K2HgSnTe4 [I-42m], temperature: 300 by Boltzmann equation in r2SCAN+rVV10 → directionally averaged lattice thermal conductivity κ_L at room temperature from the r2SCAN phonon BTE 0.74 W/(m K), 300 K lattice thermal conductivity (LTC) in the lowest-κ direction from r2SCAN Boltzmann transport calculations 0.55 W/(m K), κ_L anisotropy (max/min) at room temperature from the r²SCAN phonon BTE 2.01, average relative linewidth ⟨Γ/ω⟩ at room temperature from the r2SCAN phonon Boltzmann equation 4.48 %, r2SCAN BTE coherent share of κ_lat at room temperature 10.15 %
orthorhombic Sr2Sn [Pnma], temperature: 300 by Boltzmann equation in r2SCAN → directionally averaged lattice thermal conductivity κ_L at room temperature from the r2SCAN phonon BTE 1.06 W/(m K), 300 K lattice thermal conductivity (LTC) in the lowest-κ direction from r2SCAN Boltzmann transport calculations 1.02 W/(m K), κ_L anisotropy (max/min) at room temperature from the r²SCAN phonon BTE 1.06, average relative linewidth ⟨Γ/ω⟩ at room temperature from the r2SCAN phonon Boltzmann equation 2.04 %, r2SCAN BTE coherent share of κ_lat at room temperature 11.88 %